First-principles data

1L GaInS₃ (α-In₂Se₃ prototype, bottom→top S-Ga-S-In-S), coherent P reversal, clamped lattice, initial state: fourfold metal bottom, sixfold top, s = path length in all-atom coordinates, polar form = fourfold metal below
functional: r²SCAN+rVV10
remark: not checked against measurements
E − E_start at s = 4.26 Å: 557.6 meV per 5-atom cell